Calculated properties

[GGA-PBEsol] MoNb4, (110)-oriented slab, thickness ≈ 10 Å, indexed as {310} in the underlying cubic cell, Ni substituted for the outermost Nb: electron work function = 4.28 eV
[r²SCAN] Cs2RuO2Cl4 (I4/mmm), (100) surface, 10.9 Å film: electron affinity χ = 5.27 eV
[WC] tetragonal Au5Sn4 (I4/m, no. 87): electronic density of states near the Fermi level (within about 0.2 eV) = 0.415 states/eV per atom
[r2SCAN+rVV10] rhombohedral Cr2O11Ta2 (R-3m, no. 166) (remark: doubtful): orientationally averaged effective hole mass (harmonic average) = 2.025 mₑ
[HSE] monoclinic CGe8Sn (Cm, no. 8), Al_Ge (site 4 of 8), 1 of 24 replaced: energy of substitution = 0.37 eV
[N12] HfSnS2Te2 (P3m1), neutral Sn-on-Hf antisite, 24-atom cell: electronic density of states near the Fermi level (within about 0.4 eV) = 0.293 states/eV per atom
[GGA-PBEsol] tetragonal B2BaIrRh (I-4m2, no. 119), Ba_i[0], 25-atom supercell: electronic density of states near the Fermi level (within about 0.4 eV) = 0.365 states/eV per atom
[GGA-PBEsol] orthorhombic CoNi2Te2 (Ibam, no. 72), (110) face, 10.3 Å thin film: surface energy σ = 1.18 J/m^2
[LDA] rhombohedral Ag4AlMg3 (R-3m, no. 166), Zn_Al, 1 of 4 replaced: electronic density of states near the Fermi level (within about 0.4 eV) = 0.264 states/eV per atom
[r²SCAN] Rb4Hg2O (C2/m), (110) surface, 8.2 Å film: mean nearest-neighbour (NN) spacing = 2.680 Å, extent of the slab's atomic coordinates along the surface normal = 7.124 Å, minimum distance between any two atoms = 2.565 Å
[GGA-PBEsol] trigonal BaBi2Zn2 (P-3m1, no. 164): electronic density of states near the Fermi level (within about 0.2 eV) = 0.088 states/eV per atom, elastic stiffness coefficient c11 = 70.89 GPa, elastic stiffness coefficient c12 = 24.15 GPa, elastic stiffness coefficient c13 = 26.55 GPa, elastic stiffness coefficient c33 = 61.36 GPa, elastic stiffness coefficient c44 = -11.51 GPa
[HSE] Ti4SnSiN2 (P-6m2), B substituting for N, 1 in 8: electronic density of states near the Fermi level (within about 0.4 eV) = 0.403 states/eV per atom
[WC] tetragonal ordered BaMgAl0.75Ga0.25 (I4mm, no. 107) (remark: doubtful: it includes the strain energy of another functional's geometry): formation energy = -0.24 eV/atom
[r²SCAN] trigonal Ag3CoCu2 (P3m1, no. 156), (11-20) face, 6.8 Å thin film: electron work function = 4.22 eV
[r2SCAN+D3(BJ)] trigonal ordered HfSe1.4Te0.6 (P3m1, no. 156): electronic density of states near the Fermi level (within about 0.4 eV) = 0.191 states/eV per atom
[HISS] orthorhombic Ag5Cu3 (Pmm2, no. 25), Au_Cu (site 2 of 2), 1 of 12 replaced: electronic density of states near the Fermi level (within about 0.4 eV) = 0.218 states/eV per atom
[PET-OMat-S (machine-learned potential)] Sr2ZnO3 (C2/c), (001) surface, 5.9 Å film: surface energy σ = 0.93 J/m^2
[PET-OMat-S (machine-learned potential)] monoclinic ordered Hf1.25Zr0.75S (Cm, no. 8): Hill-averaged shear modulus GH = 61.12 GPa, aggregate Young's modulus Y (VRH) = 157.4 GPa, ω_max(Γ) of the simulation cell = 315.9 cm⁻¹, enthalpy of mixing ΔH_mix from the P63/mmc end members Hf2S and Zr2S = 2.497 meV/atom, νH = 0.288, polycrystalline P-wave velocity = 4.761 km s⁻¹
[GGA-PBEsol] trigonal CN5Nb4V2 (P3m1, no. 156), Vac_C[0], 48-atom supercell: electronic density of states near the Fermi level (within about 0.4 eV) = 0.380 states/eV per atom
[rVV10] rhombohedral H2ILa (R-3m, no. 166), two-dimensional (2D) nanosheet, 1 ML (remark: doubtful: two programs disagree under rVV10): orientationally averaged effective hole mass (harmonic average) = 1.727 mₑ
[GGA-PBEsol] tetragonal ordered Ga0.75Al0.25As (P-4m2, no. 115), Ge_As (next to 2 Al and 2 Ga), 1 of 16 replaced: computed largest energy gap near the Fermi level = 0.566 eV, computed energy gap between occupied and unoccupied states = 0.000 eV [expt.: Ga0.75Al0.25As (alloy, F-43m): band gap = 1.81 eV (film, 300 K, direct, reflectivity)]
[PBEsol+DMFT] tetragonal Ge2Hf2Nb (P4/mbm, no. 127): largest screened d-shell local moment in the paramagnetic phase = 0.134 μB, largest instantaneous d-electron local moment = 1.736 μB, quasiparticle mass enhancement = 1.062
[SevenNet-0 (machine-learned potential)] tetragonal Bi2CaMgRb2 (P-4m2, no. 115), Rb_Ca[0], supercell size: 24 atoms, reference: pure elements: ΔEf = 1.83 eV
[GGA-PBEsol] In3GaAs4 (Cm), Al substituting for Ga (site 1 of 2), 1 in 6: energy of substitution = -0.25 eV